Computed values

Crystal, Space group, Theory, Modulus of rigidity [GPa], Young's modulus [GPa]
CsGeCl3, I-43m, r2SCAN+rVV10, 10, 24